Calculated properties

iron monoantimonide in Pnma, treated as non-magnetic by DFT-r2SCAN -> calculated density 8.89 g/cm3, cohesive energy 3.22 eV per atom, total density of states (TDOS) at EF 1.408 per eV per atom [measured: FeSb (hexagonal, P63/mmc): density = 8.05 g/cm³ (X-ray diffraction)]
bismuth orthovanadate in P21/m by DFT-r2SCAN -> calculated density 5.95 g/cm3, cohesive energy 5.15 eV per atom [measured: BiVO4 (pucherite, Pbcn): density = 6.69 g/cm³]
CaTiN2 (calcium titanium nitride) in Pmmn by r2SCAN+rVV10 -> calculated density 3.64 g/cm3, cohesive energy 5.88 eV per atom
lithium nickelate in I41/a by r2SCAN+U -> calculated density 4.84 g/cm3, energy above the lowest-energy combination of other phases 4 meV/atom [measured: LiNiO2 (layered, R-3m): density = 4.8 g/cm³ (theoretical (crystallographic) density)]
Gd(OH)Se in P21/m by r2SCAN+rVV10 -> calculated density 6.15 g/cm3, energy above the lowest-energy combination of other phases -29 meV/atom, cohesive energy 5.21 eV per atom
C2CaLaRe4Si4 in P4/mmm by DFT-r2SCAN -> calculated density 9.52 g/cm3, energy above the lowest-energy combination of other phases 78 meV/atom, cohesive energy 6.19 eV per atom, total density of states (TDOS) at EF 0.57 per eV per atom
Br6Cl2Li6Pd in I4/mmm by DFT-r2SCAN -> calculated density 3.68 g/cm3, energy above the lowest-energy combination of other phases 43 meV/atom, cohesive energy 3.13 eV per atom
CrSi in P213, no spin by DFT-r2SCAN -> calculated density 5.62 g/cm3, cohesive energy 4.20 eV per atom, total density of states (TDOS) at EF 0.96 per eV per atom [measured: CrSi (cubic, P213): density = 5.43 g/cm³ (theoretical density)]